trigonal VSnTe$_{4}$ (P3m1, trigonal) by LDA → computed band-gap energy 0.0 eV
orthorhombic Al$_{2}$B$_{2}$N$_{3}$As (Pmm2, orthorhombic) by GW (G0W0 from PBE) → computed band-gap energy 1.7 eV